| Formula | Functional | Remark | Result |
|---|---|---|---|
| P-3m1 Cs2PtC2(10-10) on Cm AlGa3N4(010) [wurtzite (11-20)] | r²SCAN+rVV10 with HSE06 band edges | - | valence offset (film less substrate) 3.76 eV; conduction offset (film less substrate) 1.54 eV |
| tetragonal BaSe3(100)/cubic ZnTe(111)B heterojunction | r²SCAN+rVV10 with HSE06 band edges | - | valence offset (film less substrate) -0.59 eV; conduction offset (film less substrate) -0.76 eV |
| cubic InP(110)/tetragonal CuAlTe2(110) heterojunction | r²SCAN+rVV10 | - | valence offset (film less substrate) -0.69 eV |
| tetragonal CaWO4(112)/cubic CaF2(111) heterojunction | r²SCAN+rVV10 with HSE06 band edges | - | valence offset (film less substrate) 0.83 eV; conduction offset (film less substrate) -3.08 eV |
| orthorhombic AlGaN2(100) [wurtzite (11-20)]/orthorhombic InGaN2(010) [wurtzite (10-10)] heterojunction | r²SCAN+rVV10 with HSE06 band edges | - | valence offset (film less substrate) -0.36 eV; conduction offset (film less substrate) 2.44 eV |
| orthorhombic BaTiO3(010)/orthorhombic Ag2SeO4(011) heterojunction | r²SCAN+rVV10 with HSE06 band edges | - | valence offset (film less substrate) 0.19 eV; conduction offset (film less substrate) 1.67 eV |
| cubic NdN(100)/hexagonal CaP(10-10) heterojunction | r²SCAN+rVV10 with HSE06 band edges | 4f levels left out | valence offset (film less substrate) -0.95 eV; conduction offset (film less substrate) -1.48 eV |
| tetragonal CuGaS2(110)/cubic BeSe(110) heterojunction | r²SCAN+rVV10 with HSE06 band edges | - | valence offset (film less substrate) 0.40 eV |
| tetragonal AlInAs2(001) [zincblende (100)]/cubic CdS(100) heterojunction, fit 2 | r²SCAN+rVV10 with HSE06 band edges | not checked against measurements | valence offset (film less substrate) 1.02 eV; conduction offset (film less substrate) 0.31 eV |
| cubic CdS(100)/tetragonal MgGeAs2(001) heterojunction | r²SCAN+rVV10 with dielectric-dependent hybrid r²SCAN band edges | not checked against measurements | valence offset (film less substrate) -1.12 eV; conduction offset (film less substrate) -0.20 eV |
| orthorhombic BaZnOS(011)/rhombohedral InSe(0001) heterojunction | r²SCAN+rVV10 with HSE06 band edges | - | valence offset (film less substrate) 0.62 eV; conduction offset (film less substrate) 2.87 eV |
| rhombohedral YOF(0001)/tetragonal Bi2O2Se(101) heterojunction | r²SCAN+rVV10 with HSE06 band edges | - | valence offset (film less substrate) -2.88 eV |